DFT results

C14 TiCr₂ [P6₃/mmc, #194], (101̄1)-oriented surface, terminated by a half layer of Cr, with TiCr beneath by DFT-r2SCAN → isotropic surface stress f (tensile positive) 2.9 N/m
MgTa2O6 [P42/mnm], (101) surface, ending in half a plane of Mg over O by DFT-r2SCAN → isotropic surface stress f (tensile positive) -0.6 N/m
hexagonal Zr₆NiAl₂ [P6̄2m, #189], (101̄0)-oriented surface, Zr-terminated, with Al beneath by DFT-r2SCAN → isotropic surface stress f (tensile positive) 2.0 N/m
Al2WO6 [P42/mnm], (001) surface, ending in AlO2 over WO2 by DFT-r2SCAN → isotropic surface stress f (tensile positive) 0.9 N/m
Hg2CdTe2Se [Cmc21], (110) surface, ending in Cd over HgTeSe by r²SCAN+rVV10 → isotropic surface stress f (tensile positive) 0.3 N/m
monoclinic KCa(NH₂)₃ [P2₁/c, #14], (001)-oriented surface, H-terminated, with NH (out of NH₃), 2 H (out of NH₃), N and K beneath by DFT-r2SCAN → isotropic surface stress f (tensile positive) 0.3 N/m
Pr3Mn4Sn4 [Immm], (100) surface, ending in Pr3Mn4Sn4 over Pr3Mn4Sn4 by DFT-r2SCAN → isotropic surface stress f (tensile positive) 0.9 N/m
LaTaGe3 [P63/mmc], (10-10) surface, ending in Ge over La by DFT-r2SCAN → isotropic surface stress f (tensile positive) 1.8 N/m
rhombohedral NaBS₂ [R3̄c, #167], (112̄0)-oriented surface, Na₂S-terminated, with S beneath by DFT-r2SCAN → isotropic surface stress f (tensile positive) 0.0 N/m
tetragonal Pt₅SnSi [P4/mmm, #123], (112)-oriented surface, terminated by 2 Pt, with PtSnSi beneath by DFT-r2SCAN → isotropic surface stress f (tensile positive) 3.4 N/m
SrCu2Ge2 [I4/mmm], (001) surface, ending in half a plane of Sr over Ge by DFT-r2SCAN → isotropic surface stress f (tensile positive) 0.6 N/m
cubic CoNi₃Si₈ [Pm3̄m, #221], (100)-oriented surface, terminated by a half layer of Ni, with 4 Si beneath by DFT-r2SCAN → isotropic surface stress f (tensile positive) 0.5 N/m